Calculations on In2AuLiTe4 (space group I-42m, tetragonal) with r2SCAN+rVV10 yield an asymmetry parameter η of the Te EFG tensor of 0.43.
With r2SCAN, we obtain for ZnPbNa2F8 (space group Cmmm, orthorhombic) an electric field gradient Vzz at Na of 0.48 ×10²¹ V/m², an asymmetry parameter η of the Na EFG tensor of 0.15, an absolute value of the nuclear quadrupole coupling constant of sodium of 1.20 MHz, a frequency of the uppermost Na NQR line of 0.604 MHz, an electric field gradient Vzz at Pb of 16.9 ×10²¹ V/m² and an asymmetry parameter η of the Pb EFG tensor of 0.13.
Calculations on RuHfSi (space group Ima2, orthorhombic) with r2SCAN yield an elastic constant C11 of 321 GPa, an elastic constant C12 of 146 GPa, an elastic constant C13 of 154 GPa, an elastic constant C22 of 375 GPa, an elastic constant C23 of 132 GPa and an elastic constant C33 of 375 GPa.
Calculations on Mg3TiNi2 (space group Fd-3m) with r2SCAN yield an intraband plasma frequency of 2.65 eV, a root-mean-square Fermi velocity of 3.11 ×10⁵ m/s and an interconnect figure of merit ρλ of 22.9 ×10⁻¹⁶ Ω m².
With r2SCAN, we obtain for Ga5ZnAg (space group C2/c, monoclinic) an electric field gradient Vzz at Ag of 1.36 ×10²¹ V/m², an asymmetry parameter η of the Ag EFG tensor of 0.21, an electric field gradient Vzz at Zn of 1.72 ×10²¹ V/m², an asymmetry parameter η of the Zn EFG tensor of 0.53, an absolute value of the nuclear quadrupole coupling constant of zinc of 5.07 MHz and a frequency of the uppermost Zn NQR line of 1.45 MHz.
Calculations on Y3Zn4Sn4 (space group Immm) with r2SCAN yield a volume-normalized absorption cross section of a small nanosphere in water (400–700 nm) of 12 μm²/μm³ and a volume-normalized absorption cross section of a small nanosphere in water (700–1350 nm) of 4.5 μm²/μm³.
Calculations on U3CaRb4S12 (space group Im-3m, cubic) with r2SCAN+rVV10 yield a conduction-band effective mass of 4.40 m0.
With r2SCAN+rVV10, we obtain for GaKRb2Br4 (space group P2/m, monoclinic) an average Bader volume of Rb of 29.1 Å3, an average Bader volume of K of 21.7 Å3, an average Bader volume of Ga of 26.3 Å3 and an average Bader volume of Br of 45.4 Å3.
Calculations on Ca2Mg2In2N (space group I41/amd) with r2SCAN yield an absorptive part of the interband relative permittivity at 3 eV of 15 and an absorptive part of the interband relative permittivity at 5 eV of 3.7.
Calculations on Hf3Cu2Al4 (space group C2/m) with r2SCAN yield an electronic density of states N(EF) with SO coupling of 0.41 per eV per atom and a cohesive energy Ec including the spin-orbit interaction of 4.89 eV atom⁻¹.
With r2SCAN+rVV10, we obtain for Bi2Sb3 (space group Cm, monoclinic) a D(EF) of 0.029 per eV per atom.
With r2SCAN, we obtain for AlY2 (space group I4/mmm, tetragonal) a spectral width of the hyperbolic regime of 0.00 eV and an avg. Im ε_inter for λ from 800 to 2500 nm of 37.